Q: What does MACE-MPA-0 (machine-learned potential) give for WMoCo (P3m1)?
A: The lowest ω_opt(Γ) (< 0 if imaginary) is 28.82 cm-1.

Task: estimate the PET-OMat-S (machine-learned potential) result for CoCr3 (Pm-3n).
Answer: lowest ω_opt(Γ) (< 0 if imaginary) 164.2 cm-1

Task: estimate the DFT (PBEsol) result for a 2D form of S2Sn (strained +1.2% along both in-plane axes).
Answer: lowest ω_opt(Γ) (< 0 if imaginary) 192.1 cm-1

Task: estimate the r2SCAN+D3(BJ) result for C4H5BrN2O (P-1) (under 1 GPa).
Answer: lowest ω_opt(Γ) (< 0 if imaginary) 39.09 cm-1